DFT results

[r²SCAN+rVV10] niobium disilicide (10-10)/cadmium tin phosphide (110): d_min (film–substrate) = 2.27 Å, interface dipole = -1.14 eV